{"compound": "ordered HfTiGe₀.₅Si₀.₅", "space_group": "P4mm", "method": "DFT-PBEsol", "DOS within ~0.2 eV of EF [states/eV per atom]": 0.804, "G_Hill [GPa]": 72.47, "aggregate Young's modulus Y (VRH) [GPa]": 186.6, "elastic stiffness constant C11 [GPa]": 191.2, "elastic stiffness constant C12 [GPa]": 136.5, "elastic stiffness constant C13 [GPa]": 90.17}